* tetragonal Al2NiRu(1 1 0) surface in P4/mmm, 6.3 Å film: PBE work function 4.76 eV
* Cs4HfZrIBr11 in Cm: PET-OMat-S+D3(BJ) (machine-learned potential) shear modulus (Hill average) 5.51 GPa, Young's modulus (Hill average) 14.18 GPa, highest zone-centre vibration of the computed cell 237.4 cm⁻¹, energy of mixing from Cs4HfZrI12 and Cs4HfZrBr12 in the R-3m structure 3.018 meV/atom, Poisson's ratio (Hill average) 0.288, longitudinal speed of sound in a polycrystal 2.015 km/s
* tetragonal lithium magnesium nitride(1 0 1) surface in P42/mmc, 11.5 Å film: PBE (remark: doubtful: it includes the strain energy of another functional's geometry) surface energy 0.66 J/m2
* monoclinic PdFeAs2Se2(1 0 0) surface in P21, 17.5 Å film: MACE-MPA-0 (machine-learned potential) surface energy 0.66 J/m2
* tetragonal Zn6S5Se in P-4m2: PET-OMAD-S (machine-learned potential) volume 19.7 Å³/atom
* monoclinic CrAuO2 in C2/m: r2SCAN+rVV10 largest spin moment on one atom 2.319 μB
* hexagonal VGaC2(11-20) surface in P63mc, 4.9 Å film: PET-MAD-S 1.6 (machine-learned potential) surface energy 1.89 J/m2
* rhombohedral GaInAsSb(11-20) surface in R3m, 4.3 Å film: r2SCAN ionization potential 5.27 eV
* rhombohedral HgZnTe2(11-20) surface in R3m, 6.8 Å film: r2SCAN+rVV10 (remark: doubtful: it includes the strain energy of another functional's geometry) surface energy 0.32 J/m2
* CsRbI2, (11-20) film, about 11 Å thick ({110} on the underlying cubic axes): r2SCAN ionization potential 5.47 eV
* triclinic VNbTi2O8 in P1, Pb substituting for Ti (Pb_{Ti}) (site 2 of 2), 1 in 6: HSE06 (remark: doubtful) calculated widest gap near the Fermi level 1.446 eV
* monoclinic HgSnSe2 in Cm, freestanding sheet, 3 layers: HSE06@PBE ionization potential 5.77 eV
* monoclinic Sc4YN5(1 1 0) surface in C2/m, 9.1 Å film: PBE calculated band gap 0.62 eV
* trigonal MoWSe3Te in P3m1, P substituting for Te (PTe), 1 in 4: PBE (remark: doubtful: it includes the strain energy of another functional's geometry) substitution energy 0.17 eV
* Zr2CN in R-3m, Ti substituting for Zr, 1 in 14: PBEsol density of states within about 0.4 eV of the Fermi level 0.260 states/eV per atom
* NaCrSe2 in R-3m, Ti substituting for Cr, 1 in 7: TPSS net spin moment of the cell 19 μB, largest spin moment on one atom 3.064 μB
* rhombohedral CdPbSeTe in R3m: HSEsol (remark: doubtful: the step to a band edge, which was taken from another method's bands, may not hold here) calculated smallest direct gap 1.211 eV
* Ag8OF3 in P-3m1: SevenNet-l3i5 (machine-learned potential) elastic Debye temperature 202.2 K
* tetragonal Ge2SiN4 in I-42d, Al substituting for Ge (AlGe), 1 in 8: PBE net spin moment of the cell 0.999 μB, largest spin moment on one atom 0.063 μB
* Hf2Zr2WC5 in R-3m, N substituting for C (next to 6 Zr), 6.67% N: PBE (remark: doubtful: the cells may differ in a second way, such as a distortion that only some of them made, so their differences needn't come from the stated change) density of states within about 0.4 eV of the Fermi level 0.226 states/eV per atom
* hexagonal GeSb4Te7 in P-3m1, Pb substituting for Sb (site 1 of 2), 1 in 16: r2SCAN+rVV10 substitution energy -0.46 eV
* 3R-tungsten(IV) sulfide: LDA calculated band gap 0.82 eV [measured: optical gap = 2.07 eV (3R)]
* FeAs4 in C2/c, (001) surface, 14.8 Å film: PBEsol (remark: doubtful) work function 4.90 eV
* cubic Zr3PbO4F6 in Fm-3m: PBEsol hole mass (harmonic mean over directions) 0.836 m_e
* Cd2SSe in P3m1, neutral S vacancy, 36-atom cell: PBEsol mean outward shift of the defect site's first shell of neighbours -0.232 Å, largest shift of a host atom 0.733 Å
* trigonal NiFe2 in P-3m1: PBEsol magnetic moment 1.87 μB/atom
* TlGaSeTe in R3m, sheet, 2 layers: PBE+D3(BJ) mean distance to the nearest neighbour 2.657 Å, height between the outermost atoms 13.63 Å, mean spacing of the layers 8.337 Å
* tetragonal PtPdSc2Sb2 in P-4m2: r2SCAN volume 21.3 Å³/atom
* Si3C2Ge in I-4m2, (100) surface, 8.1 Å film: PBE (remark: doubtful: it includes the strain energy of another functional's geometry) surface energy 1.13 J/m2
* half-Heusler BiNiY, neutral Bi antisite on the Y site (BiY), 24-atom cell: HSE06 calculated widest gap near the Fermi level 0.355 eV, calculated gap between filled and empty levels 0.355 eV
* ZnSiS3, freestanding sheet: PBE+D3(BJ) density of states within about 0.4 eV of the Fermi level 0.237 states/eV per atom
* monoclinic Bi3SbTe6 in Cm: LAK calculated widest gap near the Fermi level 0.648 eV, calculated gap between filled and empty levels 0.648 eV